Simulation summary

PBE gives a (010)-oriented surface of Co9Cu in Amm2, no. 38 (12.5-Å-thick slab) a γ_surf of 2.55 J m⁻².
PBE predicts that a (100)-oriented surface of IrCu5 in C2/m, no. 12 (6.3-Å-thick slab) (remark: doubtful: it includes the strain energy of another functional's geometry) has a γ_surf of 1.45 J m⁻².
PBEsol predicts that a (110)-oriented surface of RhCuAl2 in P4/mmm, no. 123 (6.3-Å-thick slab) has a γ_surf of 1.58 J m⁻².
PBEsol predicts that a (11-20)-oriented surface of WC-type niobium nitride (8.8-Å-thick slab) has a γ_surf of 3.22 J m⁻².
PET-MAD-S 1.6 (machine-learned potential) predicts that a (10-10)-oriented surface of cadmium sulfide in P6_3mc, no. 186 (10.9-Å-thick slab) has a γ_surf of 0.50 J m⁻².
SevenNet-l3i5 (machine-learned potential) gives a (100)-oriented surface of NiCu5 in C2/m, no. 12 (6.1-Å-thick slab) a γ_surf of 1.18 J m⁻².
PBEsol predicts that the (010) surface of TiAl2 in Cmmm (6.1 Å film) (remark: doubtful: it includes the strain energy of another functional's geometry) has a γ_surf of 1.76 J m⁻².
PBE predicts that a (010)-oriented surface of NbW3 in Cmmm, no. 65 (6.7-Å-thick slab) (remark: doubtful: it includes the strain energy of another functional's geometry) has a γ_surf of 3.09 J m⁻².